gaseous Rh(NH2)(chd)⁻ (doublet, anion of: amido(1,3-cyclohexadiene)rhodium) was studied in ωB97X-D3(BJ), where its zero-point vibrational energy (ZPVE) equals 4.005 eV.
Within RPBE//rev-vdW-DF2, CH3C(C)CCCH3_ad → 2 CH3CC_ad on Ru(10-11) (remark: not checked against measurements) is found to have a ΔrE for separately adsorbed species of -0.47 eV.
Within CCSD(T)//PBE0-D3(BJ), the gas-phase reaction SiH2(NHtBu)2 → SiH(NHtBu)2 + H is found to have a bond dissociation energy at 298 K (as an enthalpy) of 393.1 kJ/mol.
The etch step (*Si)GeH3 → *SiH + GeH2(g) (GeH2 leaving) on Si(111) covered by 1 ML H (one per top Si atom) (1.15 nm² slab cell) was studied in ωB97M-V//r2SCAN+rVV10 (remark: r2SCAN+rVV10 missed its lab check on desorption), where its overall reaction energy to the desorbed products equals 2.04 eV.